TaTiSn2O6 (Pmm2, no. 25), (001) biaxial strain, ε∥ = +2%, ε⊥ = 0; r2SCAN; average nearest-neighbor distance ⟨dNN⟩ 2.002 Å; minimum first-shell coordination distance d_min of Ta 1.845 Å; longest Ta bond length in the first coordination shell 2.267 Å
WHg2O4 (I4/mmm, no. 139), fixed Hg2CrO4 cell; PBE; average nearest-neighbor distance ⟨dNN⟩ 2.050 Å; average nearest-neighbor distance at the 4-coordinate W site 1.785 Å
TiTa2NbN4 (P2/m), on the lattice of ZrTa2NbN4; PBEsol; average nearest-neighbor distance ⟨dNN⟩ 2.197 Å; average nearest-neighbor distance at the 6-coordinate Ti site 2.187 Å
MgCu3O4 (P4mm), on the lattice of MgSn3O4; rev-vdW-DF2; average nearest-neighbor distance ⟨dNN⟩ 1.947 Å; average nearest-neighbor distance at the 4-coordinate Cu site 1.946 Å
NiC2N2S2, freestanding sheet; LDA; average nearest-neighbor distance ⟨dNN⟩ 1.400 Å; z_max − z_min of the atomic positions 3.009 Å; length of lattice vector a 3.481 Å; cell length b 10.22 Å; average nearest-neighbor distance at the 2-coordinate Ni site 1.844 Å
In2GeSiO7 (Cm), +2.25% shear strain between [001] and [010]; PBEsol; average nearest-neighbor distance ⟨dNN⟩ 1.762 Å; minimum first-shell coordination distance d_min of O 1.612 Å; longest O bond length in the first coordination shell 1.764 Å
MoTaSe4 (Pmmn, no. 59), (010) biaxial strain, ε∥ = +3%, ε⊥ = 0; PBE+D3(BJ); average nearest-neighbor distance ⟨dNN⟩ 2.572 Å; minimum first-shell coordination distance d_min of Mo 2.567 Å; longest Mo bond length in the first coordination shell 2.568 Å
SnBi2Te4, sheet; PBEsol; average nearest-neighbor distance ⟨dNN⟩ 3.077 Å; z_max − z_min of the atomic positions 11.17 Å; length of lattice vector a 4.369 Å; average nearest-neighbor distance at the 6-coordinate Sn site 3.126 Å
Al3PAsSb (P3m1), on the lattice of Ga3PAsSb; PBEsol; average nearest-neighbor distance ⟨dNN⟩ 2.442 Å; average nearest-neighbor distance at the 4-coordinate Al site 2.491 Å
Ni2PdHfGe2 (P4mm, no. 99), [100]–[001] shear strain: +1.2%; PBEsol; average nearest-neighbor distance ⟨dNN⟩ 2.447 Å; minimum first-shell coordination distance d_min of Pd 2.539 Å; longest Pd bond length in the first coordination shell 2.884 Å
Ru2NbMo (I4/mmm, no. 139), [001]–[110] shear strain: +1.8%; PBE; average nearest-neighbor distance ⟨dNN⟩ 2.741 Å; minimum first-shell coordination distance d_min of Mo 2.741 Å; longest Mo bond length in the first coordination shell 2.860 Å
Sn2NBr, freestanding sheet; PBEsol; average nearest-neighbor distance ⟨dNN⟩ 2.367 Å; z_max − z_min of the atomic positions 8.471 Å; length of lattice vector a 3.620 Å; cell length b 4.614 Å; avg. 1NN shell distance (Sn site) 2.232 Å
Cr3MnLi2O8 (P63mc, no. 186), fixed Li2MnV3O8 cell; PBE; average nearest-neighbor distance ⟨dNN⟩ 1.934 Å; average nearest-neighbor distance at the 6-coordinate Cr site 1.974 Å
cubic AlLaO3 (Pm-3m, no. 221), [110]–[001] shear strain: +2.25%; PBE; average nearest-neighbor distance ⟨dNN⟩ 2.062 Å; minimum first-shell coordination distance d_min of O 1.909 Å; longest O bond length in the first coordination shell 1.909 Å
ZnHgPI (Pmm2, no. 25), (001) biaxial strain, ε∥ = +2%, ε⊥ = 0; PBEsol; average nearest-neighbor distance ⟨dNN⟩ 2.493 Å; minimum first-shell coordination distance d_min of Zn 2.349 Å; longest Zn bond length in the first coordination shell 2.349 Å
Al3YO6 (R3, no. 146), fixed InAl3O6 cell; r2SCAN; average nearest-neighbor distance ⟨dNN⟩ 1.890 Å; average nearest-neighbor distance at the 6-coordinate Y site 2.291 Å
ordered Ge0.5Si0.5O2 (F-43m, no. 216), fixed ZrSiO4 cell; PBEsol; average nearest-neighbor distance ⟨dNN⟩ 1.742 Å; average nearest-neighbor distance at the 4-coordinate Ge site 1.853 Å
Bi2Ru2O7 (Fd-3m), -1.5% biaxial strain in the (110) plane, other dimensions held; r2SCAN; average nearest-neighbor distance ⟨dNN⟩ 2.037 Å; minimum first-shell coordination distance d_min of Ru 1.971 Å; longest Ru bond length in the first coordination shell 1.987 Å
B3 BeSe, [110]–[001] shear strain: +4.5%; PBEsol; average nearest-neighbor distance ⟨dNN⟩ 2.200 Å; minimum first-shell coordination distance d_min of Be 2.200 Å; longest Be bond length in the first coordination shell 2.249 Å
Pt2FeMn (I-4m2, no. 119), [001] axis strained by -1.5%, remaining dimensions unchanged; PBE; average nearest-neighbor distance ⟨dNN⟩ 2.670 Å; minimum first-shell coordination distance d_min of Mn 2.670 Å; longest Mn bond length in the first coordination shell 2.732 Å
Co3NiSi4 (R3), +2% biaxial strain in the (11-20) plane, other dimensions held; PBEsol; average nearest-neighbor distance ⟨dNN⟩ 2.324 Å; minimum first-shell coordination distance d_min of Co 2.309 Å; longest Co bond length in the first coordination shell 2.784 Å
MnSiN2 (Pna21, no. 33), [100]–[001] shear strain: +3%; PBE; average nearest-neighbor distance ⟨dNN⟩ 1.835 Å; minimum first-shell coordination distance d_min of Mn 2.072 Å; longest Mn bond length in the first coordination shell 2.117 Å
cubic NbC, fixed NbN cell; LDA; average nearest-neighbor distance ⟨dNN⟩ 2.179 Å; average nearest-neighbor distance at the 6-coordinate C site 2.179 Å
AuPd (Pm-3m, no. 221), fixed PdCu cell; PBEsol; average nearest-neighbor distance ⟨dNN⟩ 2.566 Å; average nearest-neighbor distance at the 8-coordinate Au site 2.566 Å
NiLa2O4 (Fmmm, no. 69), (110) biaxial strain, ε∥ = +2.4%, ε⊥ = 0; PBEsol; average nearest-neighbor distance ⟨dNN⟩ 2.153 Å; minimum first-shell coordination distance d_min of Ni 1.936 Å; longest Ni bond length in the first coordination shell 1.936 Å
GaAlIn4S6, freestanding sheet; PBEsol; average nearest-neighbor distance ⟨dNN⟩ 2.403 Å; z_max − z_min of the atomic positions 5.193 Å; length of lattice vector a 3.728 Å; cell length b 19.46 Å; average nearest-neighbor distance at the 3-coordinate S site 2.453 Å
Ga6P2AsSb3 (P3m1, no. 156), [0001]–[11-20] shear strain: +3%; PBEsol; average nearest-neighbor distance ⟨dNN⟩ 2.469 Å; minimum first-shell coordination distance d_min of Ga 2.357 Å; longest Ga bond length in the first coordination shell 2.655 Å
Pt3Sc (Pm-3m, no. 221), fixed GdPt3 cell; PBEsol; average nearest-neighbor distance ⟨dNN⟩ 2.885 Å; average nearest-neighbor distance at the 12-coordinate Sc site 2.885 Å
Sc5InN6 (C2/m), +3% biaxial strain in the (001) plane, other dimensions held; PBEsol; average nearest-neighbor distance ⟨dNN⟩ 2.239 Å; minimum first-shell coordination distance d_min of Sc 2.205 Å; longest Sc bond length in the first coordination shell 2.337 Å
alpha-SnO (P4/nmm), +3% biaxial strain in the (001) plane, other dimensions held; PBE+D3(BJ); average nearest-neighbor distance ⟨dNN⟩ 2.275 Å; minimum first-shell coordination distance d_min of O 2.275 Å; longest O bond length in the first coordination shell 2.275 Å
VMnO4 (Pmn21, no. 31), [100]–[001] shear strain: +6.75%; PBE; average nearest-neighbor distance ⟨dNN⟩ 1.878 Å; minimum first-shell coordination distance d_min of V 1.866 Å; longest V bond length in the first coordination shell 2.001 Å
SnGe3O8 (C2), on the lattice of SnSi3O8; PBEsol; average nearest-neighbor distance ⟨dNN⟩ 1.771 Å; average nearest-neighbor distance at the 4-coordinate Ge site 1.756 Å